First-principles data

## a free-standing (010) film of 6 cation layers cut from monoclinic (P21/c) HfO2, in-plane lattice relaxed, with areas as cut, bare
r²SCAN+rVV10 results
remark: not checked against measurements
effective coordination number in cation layer 1 (counted from the surface, mean of both faces): 5.3
effective coordination number in cation layer 2 (counted from the surface, mean of both faces): 6.5
effective coordination number in cation layer 3 (counted from the surface, mean of both faces): 6.6

## freestanding ZrO2 membrane with (110) faces and 8 cation layers, derived from the polar oIII polymorph (Pca2_1), polar direction c, strained -3% along both in-plane directions, no surface passivation
r²SCAN+rVV10 results
remark: not checked against measurements; it may have no barrier to the lower form; only metastable
effective coordination number in cation layer 1 (counted from the face with the higher vacuum level): 5.5
effective coordination number in cation layer 2 (counted from the face with the higher vacuum level): 6.4
effective coordination number in cation layer 3 (counted from the face with the higher vacuum level): 6.8
effective coordination number in cation layer 4 (counted from the face with the higher vacuum level): 6.4
effective coordination number in cation layer 5 (counted from the face with the higher vacuum level): 6.6
effective coordination number in cation layer 6 (counted from the face with the higher vacuum level): 6.8

## free-standing (100) slab of monoclinic (P21/c) Hf0.5Zr0.5O2 with 6 cation layers, Hf/Zr in alternate layers, double-sided adsorption, 1 H2O per side, cell area 27 Å²
r²SCAN+rVV10 results
remark: not checked against measurements
effective coordination number in cation layer 1 (counted from the surface, mean of both faces): 5.95
effective coordination number in cation layer 2 (counted from the surface, mean of both faces): 6.7
effective coordination number in cation layer 3 (counted from the surface, mean of both faces): 6.8